Calculated properties

B2GP-PLYP-D3(BJ)//ωB97X-D3(BJ) gives the gas-phase dissociation AsH2(NCO) → AsH(NCO) + H (remark: not checked against measurements) a bond dissociation energy at 0 K of 2.84 eV.
DD-PBE0 on HSE06 geometries predicts that substitutional P on the Si site complexed with substitutional C on the O site in α-quartz SiO2 (charge +1, spin 1, about C1 symmetry, nucleus: C with 1 P at 1.71 Å and 1 Si at 1.82 Å, part of the defect and with the most spin) has an isotropic ¹³C hyperfine coupling a of 128 MHz, an axial ¹³C hyperfine coupling b (A∥ = a + 2b) of -37.9 MHz and a net spin on the atom (in its Voronoi cell) of 1.706 electrons.
optB88-vdW//rev-vdW-DF2 gives the elementary step *Ni(CH3C(O)CHC(CH2)O)(acac) → *Ni(acac) + *CH3C(O)CHC(CH2)O over Ni(111) (acac: acetylacetonate) (remark: the same calculation in rev-vdW-DF2 missed its lab check) an activation barrier from the adsorbed reactant of 0.96 eV.
ωB97M-V//ωB97X-D3(BJ) predicts that GeHBr⁺ formation from gaseous GeHBr2⁺ by neutral loss of Br (remark: not checked against measurements) has a dissociation energy at 0 K of 3.16 eV.
PBEsol on HSE06 geometries predicts that Al on Hf's site in HfZrO4 (Pc) (polar orthorhombic phase, Hf and Zr in alternate (001) planes, charge +1, spin 1, about C1 symmetry, nucleus: Zr with 7 O at 2.04 to 2.29 Å, 3.8 Å from the atom with the most spin) (remark: a lower, rearranged state exists; the isotropic part lacks core polarization) has an axial ⁹¹Zr hyperfine coupling b (A∥ = a + 2b) of -0.20 MHz.
PBEsol ΔSCF on r2SCAN+rVV10 geometries predicts that a C atom (in C2H5Zn; bonded to 2 H, C and Zn) of reacted ZnEt2 (split into C2H5Zn (on O) and C2H5 (on In)) on clean a-InGaZnO4 slab (at a coverage of 0.86/nm²) (remark: not checked against measurements; one small patch, and a learned potential made the glass; other products may be lower) has a core-level C 1s binding-energy shift (relative to C bonded to 2 H, C and Zn in gaseous ZnEt2) of -0.67 eV.
ωB97M-V/SMD//B3LYP-D4 gives the aqueous cleavage of the Si-O bond of SiF3-OSi(OH)3 (a cluster model of SiO2) by water (helped by H2PO4⁻) (3 further explicit waters, etchant at 1 mol/L, associative path) (remark: this method missed its lab check; in ωB97M-V/SMD it lies below a neighboring minimum, so is no barrier from that side) a Gibbs energy of the second transition state relative to the separated reactants (H transfer, 25 °C) of -10.9 kJ/mol and a Gibbs energy of the third transition state relative to the separated reactants (H transfer, 25 °C) of 14.1 kJ/mol.
GGA-PBEsol predicts that hexagonal Y5Pt3 (P63/mcm) (after r2SCAN structural relaxation) has a mean Fermi velocity of 2.55 ×10⁵ m/s.
harmonic transition-state theory on RPBE//rev-vdW-DF2 predicts that the reaction CO2* → CO* + O* on Si-terminated tetragonal MoSi2(112) precovered with 7.3 O per nm² (1.24 nm² cell) (remark: the surface itself rearranges; the layer rearranges into a lower form than its reference; the layer has a lower arrangement that the search missed; counts from the reactant's rearranged layer; the top may be too high, as its layer is in a higher form than the reactant's; may include a further rebuilding of the surface; only an estimate, as no saddle converged) has a log10 of the forward rate constant in s⁻¹ (200 °C) of 0.6, a log10 of the forward rate constant in s⁻¹ (300 °C) of 2.8, a log10 of the forward rate constant in s⁻¹ (400 °C) of 4.3 and a log10 of the backward rate constant in s⁻¹ (300 °C, per site at unit coverages) of -4.7.
r2SCAN on r2SCAN+rVV10 geometries predicts that the reaction Si-O + NH3 → Si-NH2 + H-O of one molecule with one Si-O bond in amorphous organosilicate dielectric (SiCOH) containing one -CH3 group per silicon atom (simulated as Si22C22O33H66) (lowest value found among bonds of this type) (remark: the same calculation in r2SCAN+rVV10 missed its lab check on reaction energies; the glass is a bond-switching model) has a reaction energy (from the free gas and the empty glass, negative if favourable) of 0.06 eV.
rev-vdW-DF2//r2SCAN+rVV10 gives HfCl4 adsorbed on a full inhibitor layer of (dimethylamino)trimethylsilane (bound by SiMe3(NMe2) + H* → SiC3H9* + C2H7N; 2.5 per nm²), less one molecule per cell, on non-crystalline HfO2 with 6.7 surface OH groups per square nanometer (1.19 nm² periodic slab model) (remark: not checked against measurements; includes a rearrangement of the surface; one patch of a glass that a learned potential made) a molecular adsorption energy (negative if bound) of -2.06 eV.
ωB97M-V//ωB97X-D3(BJ) predicts that the process GeCl3(OSiH3)(g) + e⁻ → GeCl3(g) + SiH3O⁺(g, rearranged) + 2e⁻ (remark: not checked against measurements) has a thermochemical threshold energy at 0 K of 10.41 eV.